Computed values

compound	system	functional	remark	result
hydroxyl-terminated alpha-Al₂O₃ (0001) (15.3 bridging OH per nm²) at a HCl coverage of 1.5 per nm²	reaction HCl(g) → HCl(surface, split or whole), simulation cell with a 1.37 nm² cross-section parallel to the surface	rev-vdW-DF2//r2SCAN+rVV10	not checked against measurements	mean ΔE_rxn from zero up to this coverage -0.88 eV; average ΔE of reaction over the coverage range from 0.7 per nm² to the present coverage -0.79 eV
4H-SiC(0001), with one OH on each top Si atom, after replacing 1.0 OH per nm² by Cl	reaction OH(surface) + 1/2 Cl2(g) → Cl(surface) + 1/2 O2(g) + 1/2 H2(g), 0.98 nm² cell	RPBE//r2SCAN+rVV10	r2SCAN+rVV10 missed its lab check on metals; on the hexagonally stacked one of this polytype's two terraces; the starting surface has a lower form	mean ΔE_rxn from zero up to this coverage 1.94 eV
bare NiAl(110) following hydrogen adsorption, 4.3 × 10¹⁴ cm⁻² H added	reaction H(g) → H(surface), simulation cell with a 0.92 nm² cross-section parallel to the surface	r2SCAN+rVV10	this method missed its lab check	mean ΔE_rxn from zero up to this coverage -2.78 eV
initially bare wurtzite ZnO(10-10), after replacing 8.9 O per nm² by S	reaction O(surface) + 1/2 S2(g) → S(surface) + 1/2 O2(g), 1.34 nm² cell	r2SCAN+rVV10	not checked against measurements; a rebuilt layer, which a real surface needn't reach	mean ΔE_rxn from zero up to this coverage 0.81 eV
initially bare Al(111), after adsorbing 29.0 H per nm²	reaction 1/2 H2(g) → H(surface), 0.83 nm² cell	RPBE//r2SCAN+rVV10	r2SCAN+rVV10 missed its lab check; a rebuilt layer, which a real surface needn't reach	mean ΔE_rxn from zero up to this coverage 0.20 eV; average ΔE of reaction over the coverage range from 21.8 per nm² to the present coverage 0.24 eV
rearranged form of fluorinated rutile TiO2(110), with terminal F and bridging F, after replacing 3.5 O per nm² by 2 F each	reaction O(surface) + F2(g) → 2 F(surface) + 1/2 O2(g), 1.15 nm² cell	RPBE//r2SCAN+rVV10	not checked against measurements; a rebuilt layer, which a real surface needn't reach; sensitive to the slab's thickness	mean ΔE_rxn from zero up to this coverage -3.71 eV
initially bare Mo(100), after adsorbing 5.1 S per nm²	reaction S(g) → S(surface), 0.79 nm² cell	rev-vdW-DF2//r2SCAN+rVV10	r2SCAN+rVV10 missed its lab check; r2SCAN+rVV10's magnetism here may be an artefact	mean ΔE_rxn from zero up to this coverage -6.76 eV
Cu(111) surface carrying 18.2 adsorbed bromine atoms per nm², with no termination before adsorption	reaction 1/2 Br2(g) → Br(surface), simulation cell with a 0.66 nm² cross-section parallel to the surface	RPBE//r2SCAN+rVV10	r2SCAN+rVV10 missed its lab check; a rebuilt layer, which a real surface needn't reach	mean ΔE_rxn from zero up to this coverage -0.51 eV; average ΔE of reaction over the coverage range from 13.7 per nm² to the present coverage 0.39 eV
hydroxyl-terminated monoclinic-phase HfO₂(1̄11) carrying 2.3 singly coordinated and 2.3 bridging OH groups per nm², after 3.1 OH groups per nm² were each replaced by one Cl	reaction OH(surface) + HCl(g) → Cl(surface) + H2O(g), simulation cell with a 1.31 nm² cross-section parallel to the surface	r2SCAN+rVV10	not checked against measurements	mean ΔE_rxn from zero up to this coverage -0.42 eV; average ΔE of reaction over the coverage range from 1.5 per nm² to the present coverage -0.28 eV
clean (101̄0) surface of GaN following HF adsorption to a coverage of 9.1 molecules/nm²	reaction HF(g) → HF(surface, split or whole), simulation cell with a 0.99 nm² cross-section parallel to the surface	r2SCAN+rVV10	not checked against measurements; a rebuilt layer, which a real surface needn't reach	mean ΔE_rxn from zero up to this coverage -2.18 eV; average ΔE of reaction over the coverage range from 6.1 per nm² to the present coverage -0.85 eV
initially bare Ge(100), with buckled dimers (p(2×2)), after adsorbing 6.3 HBr per nm²	reaction HBr(g) → HBr(surface, split or whole), 1.28 nm² cell	HSE06//r2SCAN+rVV10	r2SCAN+rVV10 missed its lab check on metals; a rebuilt layer, which a real surface needn't reach	mean ΔE_rxn from zero up to this coverage -1.13 eV; average ΔE of reaction over the coverage range from 4.7 per nm² to the present coverage -0.32 eV
2×1-reconstructed Si₀.₅Ge₀.₅(100) surface, one H per dimer atom, after 0.8 H per square nanometre are replaced by I	reaction H(surface) + HI(g) → I(surface) + H2(g), simulation cell with a 1.23 nm² cross-section parallel to the surface	rev-vdW-DF2//r2SCAN+rVV10	r2SCAN+rVV10 missed its lab check on metals; one random arrangement of the alloy	mean ΔE_rxn from zero up to this coverage -1.03 eV
restructured clean β-Ga₂O₃(010) after a surface uptake of 2.9 HCl nm⁻²	reaction HCl(g) → HCl(surface, split or whole), simulation cell with a 1.37 nm² cross-section parallel to the surface	HSE06//r2SCAN+rVV10	not checked against measurements	mean ΔE_rxn from zero up to this coverage -2.26 eV; average ΔE of reaction over the coverage range from 0.7 per nm² to the present coverage -2.33 eV
H-adsorbed monolayer MoS₂ at a coverage of 11.5 H nm⁻²	reaction 1/2 H2(g) → H(surface), simulation cell with a 1.40 nm² cross-section parallel to the surface	HSE06//r2SCAN+rVV10	not checked against measurements; a rebuilt layer, which a real surface needn't reach	mean ΔE_rxn from zero up to this coverage 0.88 eV; average ΔE of reaction over the coverage range from 8.6 per nm² to the present coverage 0.74 eV
bare GaAs(110) following chlorine adsorption, 5.9 × 10¹⁴ cm⁻² Cl added	reaction 1/2 Cl2(g) → Cl(surface), simulation cell with a 1.35 nm² cross-section parallel to the surface	r2SCAN+rVV10	this method missed its lab check on metals; a rebuilt layer, which a real surface needn't reach	mean ΔE_rxn from zero up to this coverage -2.01 eV; average ΔE of reaction over the coverage range from 4.4 per nm² to the present coverage -2.26 eV
AlN(10-10), with one F on each top Al and one H on each top N, after replacing 3.2 N per nm² by 3 F each	reaction N(surface) + 3/2 F2(g) → 3 F(surface) + 1/2 N2(g), simulation cell with a 0.93 nm² cross-section parallel to the surface	r2SCAN+rVV10	not checked against measurements; a rebuilt layer, which a real surface needn't reach	mean ΔE_rxn from zero up to this coverage -10.23 eV
silicon (110), monolayer hydrogen-terminated (one H per top Si atom), after 9.6 H per nm² are replaced by bromine	reaction H(surface) + 1/2 Br2(g) → Br(surface) + 1/2 H2(g), simulation cell with a 1.25 nm² cross-section parallel to the surface	HSE06//r2SCAN+rVV10	r2SCAN+rVV10 missed its lab check on metals; a rebuilt layer, which a real surface needn't reach	mean ΔE_rxn from zero up to this coverage -0.91 eV
W(110) surface carrying 4.7 adsorbed chlorine atoms per nm², with no termination before adsorption	reaction HCl(g) → Cl(surface) + 1/2 H2(g), simulation cell with a 0.85 nm² cross-section parallel to the surface	RPBE//r2SCAN+rVV10	r2SCAN+rVV10 missed its lab check	mean ΔE_rxn from zero up to this coverage -1.41 eV
surface obtained from bare rutile SnO₂(110) by removing 3.1 O per nm² and incorporating 2 Cl for every O lost	reaction O(surface) + 2 HCl(g) → 2 Cl(surface) + H2O(g), simulation cell with a 1.29 nm² cross-section parallel to the surface	(RPA+rSE)@PBEsol//r2SCAN+rVV10	not checked against measurements; sensitive to the slab's thickness	mean ΔE_rxn from zero up to this coverage -1.70 eV
initially bare MgO(100), after adsorbing 5.7 HF per nm²	reaction HF(g) → HF(surface, split or whole), 1.41 nm² cell	HSE06//r2SCAN+rVV10	not checked against measurements; a rebuilt layer, which a real surface needn't reach	mean ΔE_rxn from zero up to this coverage -1.78 eV; average ΔE of reaction over the coverage range from 2.8 per nm² to the present coverage -2.16 eV
initially clean (100) surface of NiO after 2.9 O per nm² have each been replaced by 2 Cl	reaction O(surface) + 2 HCl(g) → 2 Cl(surface) + H2O(g), simulation cell with a 1.38 nm² cross-section parallel to the surface	HSE06//r2SCAN+rVV10	not checked against measurements; a rebuilt layer, which a real surface needn't reach	mean ΔE_rxn from zero up to this coverage -1.17 eV; average ΔE of reaction over the coverage range from 0.7 per nm² to the present coverage -1.26 eV
hydroxylated bixbyite In₂O₃ (111) slab, 3.4 bridging OH per nm², 0.6 OH per nm² replaced by F	reaction OH(surface) + HF(g) → F(surface) + H2O(g), simulation cell with a 1.78 nm² cross-section parallel to the surface	r2SCAN+rVV10	not checked against measurements	mean ΔE_rxn from zero up to this coverage -0.41 eV
initially bare Pt(111), after adsorbing 5.0 O per nm²	reaction O(g) → O(surface), 0.80 nm² cell	rev-vdW-DF2//r2SCAN+rVV10	r2SCAN+rVV10 missed its lab check; r2SCAN+rVV10's magnetism here may be an artefact	mean ΔE_rxn from zero up to this coverage -4.21 eV
rearranged form of amorphous Si3N4 with NH2 and NH, after replacing 1.7 NH2 per nm² by F	reaction NH2(surface) + 1/2 F2(g) → F(surface) + 1/2 N2(g) + H2(g), 1.16 nm² cell	RPBE//r2SCAN+rVV10	not checked against measurements; its edge-sharing tetrahedra may be unusually reactive; one patch of a glass that a learned potential made	mean ΔE_rxn from zero up to this coverage -3.02 eV
bare RuAl(110) following fluorine adsorption, 1.0 × 10¹⁴ cm⁻² F added	reaction HF(g) → F(surface) + 1/2 H2(g), simulation cell with a 1.00 nm² cross-section parallel to the surface	RPBE//r2SCAN+rVV10	r2SCAN+rVV10 missed its lab check; r2SCAN+rVV10's magnetism here may be an artefact	mean ΔE_rxn from zero up to this coverage -0.41 eV
fully dehydroxylated, siloxane-bridged α-quartz SiO₂(0001) following uptake of 7.0 HBr/nm² on the clean surface	reaction HBr(g) → HBr(surface, split or whole), simulation cell with a 1.44 nm² cross-section parallel to the surface	rev-vdW-DF2//r2SCAN+rVV10	not checked against measurements; a rebuilt layer, which a real surface needn't reach	mean ΔE_rxn from zero up to this coverage -0.47 eV; average ΔE of reaction over the coverage range from 4.9 per nm² to the present coverage 0.07 eV
HF/a-InGaZnO₄ (coverage 0.9 nm⁻², clean starting surface)	reaction HF(g) → HF(surface, split or whole), simulation cell with a 1.16 nm² cross-section parallel to the surface	r2SCAN+rVV10	not checked against measurements; one patch of a glass that a learned potential made	mean ΔE_rxn from zero up to this coverage -2.03 eV
clean (110) surface of InP following HBr adsorption to a coverage of 0.7 molecules/nm²	reaction HBr(g) → HBr(surface, split or whole), simulation cell with a 1.47 nm² cross-section parallel to the surface	rev-vdW-DF2//r2SCAN+rVV10	r2SCAN+rVV10 missed its lab check on metals	mean ΔE_rxn from zero up to this coverage -1.56 eV
initially bare NiSi(010), in the setting Pnma, whose b is the shortest axis, after adsorbing 14.2 F per nm²	reaction HF(g) → F(surface) + 1/2 H2(g), 1.13 nm² cell	rev-vdW-DF2//r2SCAN+rVV10	not checked against measurements; a rebuilt layer, which a real surface needn't reach; the starting surface has a lower form	mean ΔE_rxn from zero up to this coverage -1.23 eV
hydroxylated bixbyite Y2O3(111), with 3.1 bridging OH per nm², after adsorbing 2.1 HF per nm²	reaction HF(g) → HF(surface, split or whole), 1.94 nm² cell	rev-vdW-DF2//r2SCAN+rVV10	not checked against measurements	mean ΔE_rxn from zero up to this coverage -2.16 eV; average ΔE of reaction over the coverage range from 1.0 per nm² to the present coverage -2.17 eV